HfZrO$_4$ (hafnium zirconate) (No. 7), La–vacancy complex (La$_{\mathrm{Hf}}$–V$_{\mathrm{O}}$), polar o-phase, (001) planes stacked Hf/Zr/Hf/Zr, q = -1, O site with 2 × d(Hf–O) of 2.04–2.13 Å and 1 × d(Zr–O) of 2.17 Å / r2SCAN (remark: the vacancy's electrons may be shared out unevenly) / average Bader charge of 2 O atoms 3.0 Å from the defect center: -1.34 e / Bader charge of one O atom 3.1 Å from the defect center: -1.34 e / Bader charge of one O atom 3.3 Å from the defect center: -1.36 e / average Bader charge of 3 O atoms 3.4 Å from the defect center: -1.34 e / Bader charge of one Zr atom 3.4 Å from the defect center: 2.63 e / Bader charge of one O atom 3.7 Å from the defect center: -1.36 e
diamond(111), with one H on each top C atom, O atom (in ClMoO2; bonded to Mo; one of 2 alike) of the adsorbed product of the step C-H* + MoO2Cl2 → C-MoO2Cl* + HCl, coverage 1.14 per nm² / r2SCAN on r2SCAN+rVV10 geometries (remark: the product may have lower forms; less sure, as electrons probably drifted into a level that the hole pulls down) / atoms-in-molecules (AIM) charge on O with the core vacancy present and its charge counted: -0.54 e / number of electrons gained by the adsorbate on core-hole formation from Bader analysis, which overestimates the charge transfer: 0.53